First-principles data

* AuRbC2N2 (R-3): SevenNet-0 (machine-learned potential) compression modulus 8 GPa
* AgAl (R-3m): PET-OMAD-S (machine-learned potential) compression modulus 111 GPa
* SnGePb3 (Cm): PET-OMat-S (machine-learned potential) compression modulus 30 GPa
* Ta (Im-3m): DFT (PBE) compression modulus 203 GPa [experimental value: bulk modulus 200 GPa (300 K)]
* HfTi2SnS8 (C2/m): PET-OMAD-S (machine-learned potential) compression modulus 44 GPa
* LuTe (Fm-3m), in the LuSe lattice: DFT (PBEsol) compression modulus 171 GPa
* InScO3 (R32): SevenNet-0 (machine-learned potential) compression modulus 159 GPa
* yellow TlI: r2SCAN+rVV10 compression modulus 18 GPa [experimental value: bulk modulus 17.1 GPa]
* HfZr3O8 (P1): MACE-MPA-0+D3(BJ) (machine-learned potential) compression modulus 180 GPa
* SiSn (P63mc): SevenNet-l3i5 (machine-learned potential) compression modulus 50 GPa
* Rh (Fm-3m): DFT-LDA compression modulus 319 GPa [experimental value: bulk modulus 276 GPa (fcc)]
* Sc4YN5 (R-3m): DFT (PBE) compression modulus 188 GPa
* SnMgCSe (R3m): DFT (PBEsol) compression modulus 50 GPa
* ordered ZnSe0.5Te0.5 (Pm): Stillinger-Weber (force field) compression modulus 75 GPa
* AlScO3 (R-3): DFT-LDA compression modulus 223 GPa [experimental value: AlScO3 (GdFeO3-type perovskite, Pnma): bulk modulus 218 GPa (isothermal, from high-pressure compression)]
* YGa5N6 (P2/m): PET-OMAD-S (machine-learned potential) compression modulus 192 GPa